DFT results

When YScNb3C4 (Cm, No. 8) is calculated with GGA-PBEsol, the mean density of states in a window of roughly ±0.2 eV centred on EF is 0.350 states/eV per atom. When MgSc2N (P63/mmc, No. 194) (+1.5% biaxial strain in the (0001) plane) is calculated with GGA-PBEsol, the mean density of states in a window of roughly ±0.2 eV centred on EF is 0.987 states/eV per atom, the elastic strain energy is 4.973 meV per atom and the direction-averaged in-plane stress σip (positive for tension) is 3.152 GPa. When RhNiAgIn3 (Amm2) (-1% biaxial strain in the (001) plane) is calculated with GGA-PBEsol, the mean density of states in a window of roughly ±0.2 eV centred on EF is 0.420 states/eV per atom and the direction-averaged in-plane stress σip (positive for tension) is -2.071 GPa. We ran AM05 on Hf3Zr3VBi2 (P-62m, No. 189) and found that its mean density of states in a window of roughly ±0.2 eV centred on EF is 0.839 states/eV per atom. When Fe2PtCu2Ni2 (C2/m, No. 12) is calculated with r²SCAN, the mean density of states in a window of roughly ±0.2 eV centred on EF is 0.692 states/eV per atom, the DOS spin polarization near EF is -57.84 % and the largest local spin magnetic moment μ_spin is 3.163 μ_B. We ran r²SCAN on Mo2B (P-31m) (on the lattice of Mo2C) and found that its mean density of states in a window of roughly ±0.2 eV centred on EF is 0.458 states/eV per atom. When ordered Nb0.375Ta0.625 (P4/mmm, No. 123) (on the lattice of V3Ta5) is calculated with BLYP, the mean density of states in a window of roughly ±0.2 eV centred on EF is 1.328 states/eV per atom. We ran r²SCAN on L10 FeNi (at 4 GPa) and found that its mean density of states in a window of roughly ±0.2 eV centred on EF is 0.579 states/eV per atom, its Fermi-surface average of vF is 5.325 10⁵ m/s, its DOS spin polarization near EF is -54.67 % and its largest local spin magnetic moment μ_spin is 2.866 μ_B. Experimentally, Fe0.5Ni0.5 (alloy, Fm-3m) at ambient pressure has an ordered moment of 2.6 μB (for Fe, neutron diffraction and magnetometry).